DFT results

crystal & symmetry & theory & bulk modulus K [GPa] & experiment \\
\hline
CaHfV2O8 & I-4m2 & PET-OMAD-S (machine-learned potential) & 145 & - \\
wurtzite cadmium(II) selenide & - & PET-OMAD-S+D3(BJ) (machine-learned potential) & 56 & bulk modulus = 53 GPa \\
TaNb2Ge6 & No. 21 & DFT-PBEsol & 161 & - \\
Sc5As4Se & Immm & MACE-MPA-0 (machine-learned potential) & 80 & - \\